Simulation summary

Formula  System  Theory  Remark  E_a,des of the gaseous product at 250 °C (Arrhenius) [eV]  Common logarithm of k_des in s⁻¹ for the volatile product at 250 °C
a-HfO2:OH (6.7 per nm²) with Mo(cht)(CO)2* from the Mo(cht)(CO)3 → Mo(cht)(CO)2* + CO step  reaction Mo(cht)(CO)2* + H2 → Mo(cht)(CO)2(H2) (which leaves the surface), 1.19 nm² surface unit cell, gas-phase pressure of 10 Pa  transition-state theory on HSE06-D3(BJ)//r2SCAN+rVV10  not checked against measurements; one patch of a glass that a learned potential made; the precursor's own reaction is doubtful; the reference surface relaxed to a lower form; the surface rearranged as it relaxed  1.16  6.6
non-crystalline SiO2 with 4.1 surface OH groups per square nanometer  reaction O-H* + Ru(EtCp)2 → O-Ru(EtCp)* + EtCpH (Ru(EtCp)2 = bis(ethylcyclopentadienyl)ruthenium) at a full inhibitor layer of (tert-butyl)(dimethylamino)dimethylsilane (bound by SiMe2(tBu)(NMe2) + H* → SiC6H15* + C2H7N; 2.1 per nm²), less one molecule per cell,, 1.45 nm² surface unit cell, gas-phase pressure of 10 Pa  transition-state theory on ωB97M-V//r2SCAN+rVV10  not checked against measurements; one patch of a glass that a learned potential made; the slab has a lower form; with estimated vibrations  0.81  12.7